DFT results

| compound | symmetry | system | method | result |
|---|---|---|---|---|
| hexagonal In2 Pd1 Y6 | P-62m, hexagonal | neutral point defect In<sub>i</sub>, 27-atom cell, from the pure elements | PBEsol | defect formation enthalpy ΔH<sub>f</sub> 0.35 eV |
| tetragonal Ca1 Co1 Ir1 Si2 | I-4m2, tetragonal | - | r2SCAN | density of states within about 0.2 eV of the Fermi energy 0.304 states/eV per atom; G<sub>Hill</sub> 92.01 GPa; VRH-averaged elastic modulus E 224.9 GPa; C<sub>11</sub> 269.9 GPa; C<sub>12</sub> 96.37 GPa; C<sub>13</sub> 73.40 GPa |
| monoclinic Al1 Cl6 In1 | C2, monoclinic | atomically thin sheet, 2 layers | rVV10 | ionization potential 7.99 eV |
| orthorhombic Ga3 In1 N4 | Pmm2, orthorhombic | neutral point defect v<sub>Ga</sub> (site 1 of 2), 32-atom cell, from the pure elements | PBEsol | defect formation enthalpy ΔH<sub>f</sub> 7.49 eV |